First-principles data

bilayer with ZrSe2 on top of GaSe / r2SCAN+rVV10 / binding energy 13.04 meV/Å² / spacing 3.474 Å / interface dipole 0.117 eV
I-42d ZnGeP2(110) on P-3m1 SrMg2As2(0001) / r2SCAN+rVV10 / work of separation 0.81 J/m² / shortest distance across 2.45 Å / interface dipole 1.33 eV
P-43m Cu3TaS4(110) on Fd-3m La2Zr2O7(110) / r2SCAN+rVV10 with HSE06 band edges / valence offset (film less substrate) 2.13 eV / conduction offset (film less substrate) -0.57 eV
Al0.5In0.5As/AlSb0.5As0.5 heterojunction (substrate: In0.9375Ga0.0625P(001)) / HSE06 with spin–orbit coupling / electron barrier from the first layer into the second 0.362 eV / hole barrier from the first layer into the second -0.283 eV / calculated first layer's gap 1.453 eV / calculated second layer's gap 1.532 eV
ZrVSi on AlN(0001) / r2SCAN with HSE06 band edges (remark: this method failed its lab check) / electron barrier 2.48 eV / hole barrier 3.13 eV
Sn0.09375Ge0.90625/Ge0.8125Si0.1875 heterojunction (substrate: Ge(001)) / HSE06 with spin–orbit coupling / electron barrier from the first layer into the second 0.049 eV / hole barrier from the first layer into the second 0.316 eV / calculated first layer's gap 0.459 eV / calculated second layer's gap 0.824 eV
C substituting for Si at the type-B CoSi2(111)/Si(111) interface, impurity sheet density 1.95×10¹⁴ cm⁻² / r2SCAN meta-GGA (remark: another sort of site lies lower; a nearly equal site gives another shift; the contact is strongly strained; a lone dopant may differ; an idealized interface; this method failed its lab check) / segregation energy (from the interior of Si) 0.03 eV / segregation energy (from the interior of CoSi2) -1.60 eV / partition energy (inside CoSi2 less inside Si) 1.64 eV
P63mc Ru7B3(10-10) on I-42d SiO2(100) / r2SCAN+rVV10 with HSE06 band edges (remark: this method failed a lab check: a barrier's change between two metals on one substrate) / electron barrier 3.43 eV / hole barrier 4.39 eV
Sn in place of Al, Ga or In at the interface of In0.5Al0.5As on In0.5Ga0.5As(001), 1.44×10¹⁴ per cm² / HSE06 hybrid DFT / energy relative to the main interface site (in place of Ga, in the interior of In0.5Ga0.5As) -0.04 eV / energy relative to the main interface site (in place of Ga, in the fourth atomic layer of In0.5Ga0.5As) 0.00 eV / energy relative to the main interface site (in place of Ga, in the second atomic layer of In0.5Ga0.5As) 0.02 eV / energy relative to the main interface site (in place of In, in the interior of In0.5Al0.5As) 0.07 eV
film of ZrSi2 on GaAs(100) / r2SCAN meta-GGA / interface energy 0.26 J/m²
a-DyO1.09N0.27/GaN interface / dielectric-dependent PBE0 (remark: a learned potential made the glass; 4f levels left out) / calculated insulator gap 3.726 eV
film of Au on 3C-SiC(110) / r2SCAN meta-GGA / interface energy 1.77 J/m²
Y2C(10-14) (R-3m)/SrY2O4(001) (Pnma) interface / r2SCAN+rVV10 with HSE06 band edges (remark: this method failed a lab check: a barrier's change between two metals on one substrate) / electron barrier 0.73 eV / hole barrier 4.57 eV
I41/amd ZrSiO4(110) on P42/mnm SnO2(101) / r2SCAN+rVV10 with HSE06 band edges / valence offset (film less substrate) -0.17 eV / conduction offset (film less substrate) 3.46 eV
TiO2(110) (brookite type) with a Pt(111) overlayer / r2SCAN+rVV10 / spacing 2.09 Å
R-3m Sb(01-15) on Cc Cu2SiSe3(010) / r2SCAN+rVV10 / shortest distance across 2.68 Å / interface dipole -0.75 eV
amorphous Al0.5Ti0.5O1.07N0.46 on Ge7Sn / r2SCAN meta-GGA (remark: a learned potential made the glass; this method failed its lab check) / insulator density 3.315 g/cm³ / insulator's optical permittivity 4.625
film of Dy on AlGaSb2(001) / r2SCAN meta-GGA / interface energy -2.56 J/m²
berlinite-structured GaPO4(01−12) with a Cr(110) overlayer / r2SCAN+rVV10 / spacing 1.28 Å
TlBiTe2(10-14) (R-3m)/BeTe(110) (F-43m) interface / r2SCAN+rVV10 / work of separation 0.25 J/m² / shortest distance across 2.56 Å / interface dipole -0.28 eV
BaZrO3(110) (Pm-3m)/ZnTe(110) (F-43m) junction / r2SCAN+rVV10 with HSE06 band edges / valence offset (film less substrate) -3.23 eV / conduction offset (film less substrate) -0.58 eV
substitutional Se on the Si site at the C54-TiSi2(010)/Si(001) interface, impurity sheet density 0.67×10¹⁴ cm⁻² / r2SCAN meta-GGA (remark: an idealized interface; this method failed its lab check) / shift of the electron barrier (doped less clean) 0.00 eV
interstitial hydrogen segregated at the PtSi(110)/Si(111) interface, impurity sheet density 1.3×10¹⁴ cm⁻² / HSE06 hybrid DFT (remark: another sort of site lies lower; a lone dopant may differ; an idealized interface; the same calculation in r2SCAN failed its lab check) / electron barrier 0.70 eV / hole barrier 0.45 eV
film of AuAl2 on ZnO(10-10) / r2SCAN meta-GGA / interface energy -2.65 J/m²
IrGe(101) (Pnma)/InSe(0001) (P-6m2) interface / r2SCAN+rVV10 / shortest distance across 2.56 Å / interface dipole 0.50 eV
amorphous Ti0.6Ga0.4O1.8 on 4H-SiC / r2SCAN with hybrid band edges (remark: a learned potential made the glass; this method failed a lab check: barrier for electrons) / electron barrier -0.043 eV
Bi(0001) on CaWO4(001) (scheelite structure) / r2SCAN+rVV10 / spacing 2.58 Å
CaPtO3(110) (Cmcm)/CsS(101) (Immm) interface / r2SCAN+rVV10 / work of separation 0.96 J/m² / shortest distance across 2.40 Å / interface dipole 3.57 eV
film of HfGe on diamond(110) / r2SCAN meta-GGA / interface energy 3.72 J/m²
TiN(001)/In0.5Ga0.5As(001) interface with Sb substituted for As, impurity sheet density 1.44×10¹⁴ cm⁻² / HSE06 hybrid DFT (remark: the Fermi level reaches a band edge; a coarse k-mesh; an idealized interface; the same calculation in r2SCAN failed its lab check on Si and Ge) / shift of the electron barrier (doped less clean) 0.05 eV
film of Os on ZnS(001) / r2SCAN meta-GGA / interface energy 2.45 J/m²
Mn deposited on a-ZrO2 / r2SCAN with HSE06 band edges (remark: a learned potential made the glass; doubtful) / hole barrier 3.705 eV